Simulation summary

Compound	Symmetry	System	Functional	Remark	Average Au-site bond length (6 nearest neighbors) [Å]
Au2Ga2SeTe3	Pmm2	at 4.5 GPa	PBEsol	doubtful	2.798
MgAu2SnSe4	C2/m	-	PBE	-	2.972